First-principles data

Compound; Method; Grain boundary energy [J/m^2]; Excess volume [angstrom]; Specific GB resistivity γ [fΩ m²]
Cu Σ5(310) grain boundary; DFT-r2SCAN; 0.969; 0.283; 0.151